First-principles data

[r²SCAN+rVV10 shifted to the HSE06 gap] monoclinic CsTlNbCl6 (No. 15): refractive index at long wavelengths = 1.87, electronic permittivity = 3.48, refractive index at 589 nm = 1.84, birefringence at long wavelengths = 0.112, birefringence at 589 nm = 0.058, onset of direct absorption at 1 per μm = 1.66 eV
[r²SCAN+rVV10] monoclinic BiIn3Se6 (No. 11): gap slope with pressure = -71.8 meV/GPa, theoretical gap slope with log volume = 2.01 eV, theoretical least direct gap slope with log volume = 1.22 eV, hydrostatic bulk modulus = 28.0 GPa